RPBE on r2SCAN geometries run on amorphous SiO2 with 1.4 free OH per nm², one impact of a neutral 25 eV O atom, incident along the normal, on a line that passes 0.34 Å from O 0.6 Å below the top and 1.46 Å from Si 1.2 Å below the top, slab at 0 K, at the moment of the greatest force on the projectile (remark: not checked against measurements; one trajectory, not a mean; a learned potential made the glass) finished: potential energy relative to the slab at rest and the projectile at infinity = 10.96 eV
RPBE on r2SCAN geometries run on p(2×2)-reconstructed Si(100) (initially bare, buckled dimers) after an uptake of 13.5 F atoms nm⁻², one impact of a neutral 15 eV Ar atom, incident along the normal, aimed at a point 0.1 Å from the highest atom, which is F, on a line that passes 0.10 Å from F 1.0 Å above the top and 1.01 Å from Si 0.2 Å below the top, slab at 0 K, at the moment of the greatest force on the projectile (remark: not checked against measurements; one trajectory, not a mean) finished: potential energy relative to the slab at rest and the projectile at infinity = 6.20 eV